* In2ScN3 (space group Cmc2_1, #36), neutral Sc monovacancy (VSc), supercell of 24 atoms: DFT (r2SCAN) net spin magnetic moment per cell 3 μ_B, maximum local spin moment 0.629 μ_B